Computed values

Crystal & Space group & Theory & Average distance from the Au site to its 4 nearest neighbors [Å] \\
\hline
AuBrCl & P21/m & rVV10 & 2.555 \\
AuGaSTe & Cc & PBEsol & 2.868 \\
BeAu2I3Br & Cm & PBEsol & 2.770 \\
AuCdAlTe3 & Cm & r2SCAN & 2.744 \\
AuGaSSe & Cm & rVV10 & 2.543 \\
Au2CdGeSe2Te2 & C2 & PBEsol & 2.669 \\
Au2CdSiSeTe3 & Cm & r2SCAN & 2.715 \\
Au2CdSnS3Se & Cm & HSE06 & 2.700 \\